First-principles data

With LAK on r²SCAN geometries, we obtain for an In atom (neighbours O at 2.05, 2.10, 2.26 and 2.40 Å; H at 1.76 Å; nearest metal Zn at 3.13 Å; 1.76 Å from the defect) at interstitial H (charge -1; as H on metal; nearest metals In at 1.8 Å, Ga at 2.7 Å, Zn at 2.8 Å, Ga at 3.1 Å and In at 3.3 Å) in reduced-density amorphous InGaZnO₄ (ρ = 4.75 g cm⁻³) (remark: such values missed their lab check, which had only other elements; a learned potential made the glass; usually not the lowest form at this charge) a ¹¹⁵In NMR quadrupolar coupling parameter C_Q of -367 MHz and a η_Q of 0.76.